DFT results

With r2SCAN on HSE06 geometries, we obtain for a Ca–Cd defect pair (CaGa–CdGa) in GaN (charge -1, spin 1/2, about Cs symmetry, nucleus: N with 3 Ga at 1.90 to 1.91 Å and 1 Cd at 2.16 Å, 3.34 Å from the atom with the most spin, mean of 2 alike) (remark: in a test radical the isotropic part was over 25% off the all-electron value) an isotropic ¹⁴N hyperfine coupling a of 3.40 MHz and an axial ¹⁴N hyperfine coupling b (A∥ = a + 2b) of 2.73 MHz. With PBEsol on HSE06 geometries, we obtain for Ge on Al's site next to Si on Al's site in wurtzite AlN [P63mc] (charge +1, spin 1/2, about Cs symmetry, nucleus: N with 3 Al at 1.90 to 1.91 Å and 1 Ge at 1.93 Å, 1.93 Å from the atom with the most spin, mean of 2 alike) (remark: this charge is never the stable one) an isotropic ¹⁴N hyperfine coupling a of 30.5 MHz, an axial ¹⁴N hyperfine coupling b (A∥ = a + 2b) of 2.50 MHz, a quadrupole coupling eQVzz/h of ¹⁴N of 1.67 MHz and a net spin on the atom (in its Voronoi cell) of 0.059 electrons.